Calculated properties

Within r2SCAN meta-GGA, tetragonal scheelite BiVO4 in I41/a (-3% biaxial strain in the (110) plane) is found to have a lowest optical phonon at the zone centre (negative if imaginary) of 66.53 cm⁻¹, a mean electronic relative permittivity of 6.671 and a long-wavelength refractive index (mean over directions) of 2.583. Experimentally, unstrained BiVO4 (phase not stated) has a refractive index of 2.45 (single crystal, at 670 nm, mean refractive index).
Within PBEsol+D3(BJ), silver gallium diselenide in P-4m2, tetragonal is found to have a lowest optical phonon at the zone centre (negative if imaginary) of 30.99 cm⁻¹.
La2Zr2O5Se2 in I4/mmm, tetragonal (external pressure of 6 GPa) was studied in PET-MAD-S 1.6 (machine-learned potential), where its lowest optical phonon at the zone centre (negative if imaginary) equals 43.57 cm⁻¹.
Within GGA-PBEsol, K2CdSnS4 in I-4 (at 0.5 GPa) is found to have a lowest optical phonon at the zone centre (negative if imaginary) of 55.54 cm⁻¹, a mean electronic relative permittivity of 4.768, a long-wavelength refractive index (mean over directions) of 2.183 and a birefringence (extraordinary less ordinary index) of -0.105.
BaLu3 in P4/mmm was studied in PET-MAD-S 1.6 (machine-learned potential), where its lowest optical phonon at the zone centre (negative if imaginary) equals 45.70 cm⁻¹.
Within GGA-PBEsol, YSc2GaN4 in Pmmm, orthorhombic is found to have a lowest optical phonon at the zone centre (negative if imaginary) of -119.7 cm⁻¹.
Within GGA-PBEsol, CaAl2C2 in P-3m1, trigonal is found to have a lowest optical phonon at the zone centre (negative if imaginary) of 199.9 cm⁻¹, a mean electronic relative permittivity of 9.112, a mean linear thermal expansion coefficient at 300 K of 7.676 10⁻⁶/K, a thermal expansion coefficient across the c axis at 300 K of 5.284 10⁻⁶/K, a thermal expansion coefficient along the c axis at 300 K of 12.46 10⁻⁶/K and a mean Grüneisen parameter at 300 K of 1.269.
Ra2LaMoO6 in Fm-3m, cubic (biaxially strained by -1.5% in the (001) plane) was studied in PET-MAD-S 1.6 (machine-learned potential), where its lowest optical phonon at the zone centre (negative if imaginary) equals -58.48 cm⁻¹.
CaRh2GaSi in I4mm, tetragonal was studied in PET-OMat-S (machine-learned potential), where its lowest optical phonon at the zone centre (negative if imaginary) equals 145.1 cm⁻¹.
MoRu3Al2 in P4/mmm, tetragonal was studied in HSE12s, where its lowest optical phonon at the zone centre (negative if imaginary) equals 123.2 cm⁻¹.
ordered K3AgI0.5Br1.5 in C2, monoclinic was studied in r2SCAN meta-GGA, where its lowest optical phonon at the zone centre (negative if imaginary) equals 31.48 cm⁻¹.
Within GGA-PBEsol, Tl2BaPtO4 in I-4m2 is found to have a lowest optical phonon at the zone centre (negative if imaginary) of -114.4 cm⁻¹.
iron monoboride in P-6m2, hexagonal (+2.25% (11-20) biaxial strain, out-of-plane dimension fixed) was studied in GGA-PBEsol, where its lowest optical phonon at the zone centre (negative if imaginary) equals 534.9 cm⁻¹.
Within PET-OMAD-S (machine-learned potential), silicon dioxide in Pna2_1, orthorhombic is found to have a lowest optical phonon at the zone centre (negative if imaginary) of 94.40 cm⁻¹.
Within r2SCAN meta-GGA, L10 FePt in P4/mmm (at 12 GPa) is found to have a lowest optical phonon at the zone centre (negative if imaginary) of 181.6 cm⁻¹.
Within rVV10, LiSr2AgO4 in P4/mmm, tetragonal (uniaxially strained by +1.5% along [001]) is found to have a lowest optical phonon at the zone centre (negative if imaginary) of 93.17 cm⁻¹.
Within GGA-PBEsol, CoGaGe in F-43m, cubic is found to have a lowest optical phonon at the zone centre (negative if imaginary) of 183.9 cm⁻¹, an electron-phonon coupling constant λ of 0.741 and an electrons' mean free path at 300 K of 4.042 nm.
Cd6SeTe5 in P-4m2, tetragonal was studied in Stillinger-Weber (force field), where its lowest optical phonon at the zone centre (negative if imaginary) equals 34.85 cm⁻¹.
Sr5MgS6 in C2/m (+1.2% uniaxial strain along [010]) was studied in GGA-PBEsol, where its lowest optical phonon at the zone centre (negative if imaginary) equals 95.50 cm⁻¹.
α′-gallium sesquisulfide in Cc, monoclinic (uniaxially strained by -1.5% along [010]) was studied in PET-OMat-S (machine-learned potential), where its lowest optical phonon at the zone centre (negative if imaginary) equals 15.22 cm⁻¹.
Within GGA-PBEsol, RbAsTe2 in R3m, rhombohedral is found to have a lowest optical phonon at the zone centre (negative if imaginary) of 58.77 cm⁻¹.
Rh5Pb3 in Cmmm was studied in HSE06 hybrid DFT, where its lowest optical phonon at the zone centre (negative if imaginary) equals 71.51 cm⁻¹.
Within HSE06 hybrid DFT, SrLaNi2Sb2 in P-3m1, trigonal is found to have a lowest optical phonon at the zone centre (negative if imaginary) of 70.62 cm⁻¹.
SeAt in P-1 was studied in r²SCAN+D3(BJ), where its lowest optical phonon at the zone centre (negative if imaginary) equals 42.91 cm⁻¹.
Ba2AuP in R-3m, rhombohedral was studied in HSE06 hybrid DFT, where its lowest optical phonon at the zone centre (negative if imaginary) equals 46.57 cm⁻¹.
Within r2SCAN meta-GGA, Cs2TiSe3 in Cmcm, orthorhombic (constrained to the Cs2ZrSe3 lattice) is found to have a lowest optical phonon at the zone centre (negative if imaginary) of 22.24 cm⁻¹.
Within GGA-PBEsol, La2MnCoSi6 in Amm2, orthorhombic (biaxially strained by -0.75% in the (001) plane) is found to have a lowest optical phonon at the zone centre (negative if imaginary) of 108.9 cm⁻¹.
Within HISS, NaCl-type indium monotelluride (under uniaxial strain of -3% in the [111] direction, other dimensions fixed) is found to have a lowest optical phonon at the zone centre (negative if imaginary) of 83.11 cm⁻¹.
Within HSE06 hybrid DFT, Cu2CdSiSSe3 in Cm, monoclinic (uniaxially strained by +0.8% along [100]) is found to have a lowest optical phonon at the zone centre (negative if imaginary) of 51.67 cm⁻¹.
TaIr2B4 in Immm, orthorhombic (constrained to the TaCo2B4 lattice) was studied in r2SCAN meta-GGA, where its lowest optical phonon at the zone centre (negative if imaginary) equals 135.4 cm⁻¹.
Within HSE06+D3(BJ), NbWS3Se in P3m1, trigonal is found to have a lowest optical phonon at the zone centre (negative if imaginary) of 33.30 cm⁻¹.
Y2Cl2I3Br in P1 (on the lattice of Sc2Cl2I3Br) was studied in HSE06+D3(BJ), where its lowest optical phonon at the zone centre (negative if imaginary) equals 46.55 cm⁻¹.